Calculated properties

Crystal; Symmetry; Case; Functional; Remark; Result
Y2Mn2O3S3; P-4m2, #115; -; DFT-PBE; -; "density of states N(E) averaged over approximately E_F ± 0.2 eV 0.422 states/eV per atom; spin polarization ratio near the Fermi energy -10.58 %; maximum local spin moment 2.817 μ_B"
Zr3CN2; Immm, #71; -; DFT-PBEsol; -; density of states N(E) averaged over approximately E_F ± 0.2 eV 0.285 states/eV per atom
aluminum scandium chloride AlScCl6; R3, #146; -; PBE+D3(BJ); -; ΔH_f -1.96 eV atom⁻¹
In2Al2AsSb3; Imm2, #44; at 2 GPa; DFT-PBE; -; density of states N(E) averaged over approximately E_F ± 0.2 eV 0.490 states/eV per atom
InGaPAs; R3m, #160; -; DFT-HSE06; -; calculated E_gap 0.87 eV
SnGe3S4; Pm, #6; -; rev-vdW-DF2; doubtful; electron effective mass 0.25 m₀
zirconium nickel arsenide ZrNi4As2; P42/mnm, #136; +2% biaxial strain in the (001) plane; DFT-PBEsol; -; atomic volume 13.2 Å3/atom
BaSrZrTiO6; Pmmm, #47; -2.4% uniaxial strain along [010]; rigid-ion Morse (force field); -; "E_strain 6.496 meV per atom; tension-positive uniaxial stress -6.500 GPa"